Calculated properties

Compound; Space group; Theory; Elastic shear modulus [GPa]; Young's modulus of elasticity [GPa]
MnLiF3; R-3; r2SCAN+U; 25; 67
Zn8Mg19N18; P31m; r2SCAN; 75; 189
AlYO; P4/nmm; r2SCAN; 31; 84
BiTlNa2; Fm-3m; r2SCAN+rVV10; 21; 50
FeTlLiKF6; F-43m; r2SCAN; 23; 61
BaSrFeWO6; C2; r2SCAN+U; 54; 144
OsCuRb2O6; I4/mmm; r2SCAN+U; 41.2; 104
β-magnesium molybdate; -; r2SCAN; 34; 92
RuY3O; Pnma; r2SCAN; 45; 117
Zn5Pd; P-62m; r2SCAN; 46; 122
Y2TiN3; P63/mmc; r2SCAN; 111; 280
ULi3F6; C2/m; r2SCAN+U; 34; 89
CuLiTe; F-43m; r2SCAN; 25; 64
AlMn3; I4/mmm; r2SCAN; 71; 173
Cd2PCl; I-42d; r2SCAN; 9; 26
Al4CuO8H3; R-3m; r2SCAN; 84; 218
Sr3PdO4; Pnma; r2SCAN+rVV10; 43; 112
Tl4RaSe7; Pmn21; r2SCAN+rVV10; 9; 25
yttrium orthoarsenate; P21/c; r2SCAN; 55; 144
NbTa2Y3O12; C2/c; r2SCAN; 73; 190
ScSbO3; Pnma; r2SCAN; 71; 182
ordered Sn0.5Ge0.5Te; Pmc21; r2SCAN+rVV10; 16; 40
Be2Ni; Fd-3m; PBEsol; 116; 284
vanadyl trifluoride; P21/c; r2SCAN; 9; 22
Hg2Mo2O7; P-1; r2SCAN; 18; 46
PbAs2O6; P63/mcm; r2SCAN; 57; 148
Pd25Ge9; P-3; r2SCAN; 37; 103
OsLaGe3; I4mm; r2SCAN+rVV10; 57; 146
lithium tetraselenophosphate; Pmn21; r2SCAN+rVV10; 11; 30
Sc9ZnN10; P4/m; r2SCAN; 141; 344
Ti6Ru6AsP5; P-62m; r2SCAN; 105; 273
Ta2Ti3MgN6; C2/m; PBEsol; 193; 476